Sr2GeS4 (space group Ama2) by r2SCAN + SOC -> energy separation of the spin-split valence bands 0.00 meV, spin splitting of the conduction band 0.00 meV
RbKS2 (space group P-62m) by r2SCAN+rVV10 -> ΔE(VB1–VB2) 0.00 eV
La6Ag2Au (space group P-3m1) by DFT (r2SCAN) -> unscreened Drude plasma frequency ħω_p 3.18 eV, minimum unscreened ħω_p over polarizations 3.02 eV, energy of the lowest-lying plasmon 10.00 eV, localized surface plasmon resonance quality factor −ε_1/ε_2 at 633 nm 0.61, α_s (opaque sample) 34 %, T_vis of a 10 nm film 27 %
ScIrAl5 (space group P4/mmm) by DFT (r2SCAN) -> volume-normalised absorption cross-section of a small spherical particle in water over 400–700 nm 16 μm²/μm³, volume-normalised absorption cross-section of a small spherical particle in water over 700–1350 nm 5.8 μm²/μm³
strontium gallium oxide (SrGa4O7) (space group C2/c, No. 15) by DFT (r2SCAN) -> V_zz(Sr) -5.72 ×10²¹ V/m², asymmetry parameter η of the Sr EFG tensor 0.65, magnitude of C_Q(Sr) 42.2 MHz, maximum strontium nuclear quadrupole resonance (NQR) frequency 6.79 MHz
BaCaO2 (space group Pnma) by r2SCAN + SOC -> energy separation of the spin-split valence bands 0.00 meV, spin-splitting coefficient α_VB 0.00 eV Å, spin splitting of the conduction band 0.00 meV, coefficient α of the linear-in-k spin splitting in the conduction band 0.00 eV Å
Ba4Au2Bi5 intermetallic (space group P2/m, No. 10) by r2SCAN+rVV10 -> 5p orbital population per Ba atom (occupied states) 6.0, occupied Ba 5p band center relative to the Fermi level -14.01 eV, 5d orbital population per Au atom (occupied states) 9.8, occupied Au 5d band center relative to the Fermi level -4.49 eV, 6s orbital population per Bi atom (occupied states) 1.9, occupied Bi 6s band center relative to the Fermi level -10.69 eV
calcium copper beryllium phosphide (Ca2CuBe2P3) (space group P63/mmc, No. 194) by DFT (r2SCAN) -> Be–P nearest-neighbor distance 2.22 Å, Cu–P nearest-neighbor distance 2.23 Å, Ca–P nearest-neighbor distance 2.89 Å
samarium ruthenium germanide (Sm3Ru2Ge2) (space group Pbcm, No. 57) by DFT (r2SCAN) -> shear modulus 40.6 GPa, Young's modulus 107 GPa, ν 0.32, density 8.82 g cm⁻³, bulk modulus 100 GPa, universal anisotropy index (5G_V/G_R + K_V/K_R − 6) 0.32
SrRh3Cu2 intermetallic (space group P6/mmm, No. 191) by DFT (r2SCAN) -> mean atoms-in-molecules (AIM) charge on Sr 1.39 e, mean atoms-in-molecules (AIM) charge on Rh -0.46 e, mean atoms-in-molecules (AIM) charge on Cu -0.01 e
thallium cadmium nickel fluoride (Tl3CdNi2F9) (space group P-3m1, No. 164) by r2SCAN+U -> cell volume per atom 14.7 Å³/atom
potassium cadmium antimonide (K2CdSb2) (space group C2/m, No. 12) by r2SCAN+rVV10 -> cell volume per atom 32.9 Å³/atom
C8H14Cl5InN6O3 (space group P-1) by r2SCAN+rVV10 -> mean atoms-in-molecules (AIM) charge on In 1.79 e, mean atoms-in-molecules (AIM) charge on C 0.93 e, mean atoms-in-molecules (AIM) charge on O -1.25 e, mean atoms-in-molecules (AIM) charge on N -1.33 e, mean atoms-in-molecules (AIM) charge on H 0.42 e, mean atoms-in-molecules (AIM) charge on Cl -0.68 e
rubidium potassium ruthenium fluoride (RbKRuF6) (space group P312, No. 149) by DFT (r2SCAN) -> m*_h,∥c 39 m0
Na4PbSi2S6 (space group C2, No. 5) by DFT (r2SCAN) -> m_h at 9° to the (001) plane normal 0.53 m0, hole effective mass at 9° from the a axis 2.3 m0, b-axis hole effective mass 2.4 m0
AgZn intermetallic (space group Cmcm, No. 63) by DFT (r2SCAN) -> volume-normalised absorption cross-section of a small spherical particle in water over 400–700 nm 18 μm²/μm³, volume-normalised absorption cross-section of a small spherical particle in water over 700–1350 nm 2.5 μm²/μm³
Co2Ir intermetallic (space group Pnma, No. 62) by DFT (r2SCAN) -> 3d orbital population per Co atom (occupied states) 7.6, occupied Co 3d band center relative to the Fermi level -2.98 eV, 5d orbital population per Ir atom (occupied states) 8.1, occupied Ir 5d band center relative to the Fermi level -3.51 eV
Y4Pd2Zn intermetallic (space group R-3m, No. 166) by DFT (r2SCAN) -> ħω_p 3.35 eV, RMS Fermi velocity 4.17 ×10⁵ m/s, bulk resistivity × electron mean free path 19.1 ×10⁻¹⁶ Ω m², lowest plasma frequency ω_p 3.29 eV, maximum Drude plasma frequency 3.47 eV, best-axis ρλ 18.1 ×10⁻¹⁶ Ω m²
NaEu(CO3)2 (space group Pmc21) by DFT (r2SCAN) -> effective mass of electrons 9.30 m0
CoPt2Cu intermetallic (space group R-3m, No. 166) by DFT (r2SCAN) -> ħω_p 6.93 eV, RMS Fermi velocity 5.76 ×10⁵ m/s, bulk resistivity × electron mean free path 6.88 ×10⁻¹⁶ Ω m², lowest plasma frequency ω_p 5.14 eV, maximum Drude plasma frequency 7.67 eV, best-axis ρλ 5.56 ×10⁻¹⁶ Ω m²
KCuPuSe3 (space group Cmcm) by r2SCAN+rVV10 -> energy offset ΔE to the next same-spin valence band 0.15 eV
BaMo2O2(P2O7)2 (space group P21/c) by r2SCAN+U -> electron effective mass for density of states calculations 6.0 m0, effective density of states in the conduction band at 300 K 3.7e+20 cm^-3, energy difference from the first conduction band to the next with the same spin 0.02 eV, hole effective mass m_h* 12 m0, m_dh* 10 m0, N_V (300 K) 8.3e+20 cm^-3
AcHgH2F8 (space group P-1, No. 2) by DFT (r2SCAN) -> Hg-site μ_spin magnitude (incl. SOC) 0.30 Bohr magnetons
Cs2NaSbCl6 double perovskite by r2SCAN+rVV10 -> ΔE_f -1.87 eV atom⁻¹
Co6Ge2C (space group P4/mmm, No. 123) by DFT (r2SCAN) -> DOS(E_F) 0.45 per eV per atom
lanthanum magnesium manganese nitride (LaMg2MnN4) (space group Pmn21, No. 31) by DFT (r2SCAN) -> N_V (300 K) 3.3e+20 cm^-3, energy offset ΔE to the next same-spin valence band 0.00 eV, splitting between the highest spin-up and highest spin-down valence states 0.99 eV
lanthanum platinum germanide (LaPt3Ge) (space group I4mm, No. 107) by DFT (r2SCAN) -> ε_2 at 0.5 eV excluding the intraband (Drude) term 46, ε_2 at 0.75 eV excluding the intraband (Drude) term 41, ε_2 at 1 eV excluding the intraband (Drude) term 38, ε_2 at 1.25 eV excluding the intraband (Drude) term 37, ε_2 at 1.5 eV excluding the intraband (Drude) term 27, ε_2 at 2 eV excluding the intraband (Drude) term 19
Fe2Pd intermetallic (space group Fd-3m, No. 227) by DFT (r2SCAN) -> mean atoms-in-molecules (AIM) charge on Fe 0.24 e, mean atoms-in-molecules (AIM) charge on Pd -0.47 e
MnPt5Ga intermetallic (space group P4/mmm, No. 123) by DFT (r2SCAN) -> ε_2 at 0.5 eV excluding the intraband (Drude) term 57, ε_2 at 0.75 eV excluding the intraband (Drude) term 48, ε_2 at 1 eV excluding the intraband (Drude) term 33, ε_2 at 1.25 eV excluding the intraband (Drude) term 27, ε_2 at 1.5 eV excluding the intraband (Drude) term 26, ε_2 at 2 eV excluding the intraband (Drude) term 27
BaScBi3 intermetallic (space group Pbcm, No. 57) by r2SCAN+rVV10 -> calculated band gap 0.00 eV
strontium cerium bismuth oxide (Sr2CeBiO6) (space group P21/c, No. 14) by DFT (r2SCAN) -> ħω_p 1.51 eV, RMS Fermi velocity 1.85 ×10⁵ m/s, bulk resistivity × electron mean free path 40.9 ×10⁻¹⁶ Ω m², lowest plasma frequency ω_p 1.41 eV, maximum Drude plasma frequency 1.60 eV, best-axis ρλ 36.4 ×10⁻¹⁶ Ω m²
RbNp(SO4)2 (space group P21/c, No. 14) by DFT (r2SCAN) -> single-crystal elastic constant C44 18.1 GPa, single-crystal elastic constant C55 17.8 GPa, single-crystal elastic constant C66 24.3 GPa, single-crystal elastic constant C15 7.3 GPa, single-crystal elastic constant C25 3.9 GPa, single-crystal elastic constant C35 12.2 GPa